Simulation summary

DFT-PBEsol run on ZnCdNbN3 (Cm) finished: calculated band gap = 1.75 eV
DFT-r2SCAN run on PbSnZn2Se4 (R3m) finished: calculated band gap = 0.00 eV